{"compound": "PdRb₃H₅", "space_group": "P4/mbm", "system": "Hᵢ center, in equilibrium with the host's decomposition products", "method": "r2SCAN with HSE06 band edges", "ΔH_f (E_F = E_VBM + E_g/2) [eV]": 0.96}